Computed values

At the r2SCAN meta-GGA level, wurtzite GaN with Li on 8.33% of the cation sites and Zr on 16.7% of the cation sites (stress-free, one quasi-random Ga36Zr8Li4N48 cell, lowest unconstrained path found for polarization reversal in 48 formula units) (remark: not checked against measurements) shows a switching barrier Eb of 77.1 meV per formula unit.
According to DFT (PBEsol), polar orthorhombic (Pca21) ZrO2 with Sc on 6.25% of the cation sites and V on 6.25% of the cation sites (stress-free, one quasi-random Zr28Sc2V2O64 cell, uniform polarization reversal through the tetragonal structure) (remark: not checked against measurements) has a switching barrier Eb of 14.3 meV per formula unit, an energy of the switched state relative to the initial state, with the dopant sites unchanged of 0.6 meV per formula unit and a ferroelectric polarization Ps along c, half of the total reversal 2P_s of 44.5 μC/cm².